* (100)-oriented Ir₂SnSb surface [Pmc2₁]: r²SCAN+rVV10 specific surface energy 1.87 J/m^2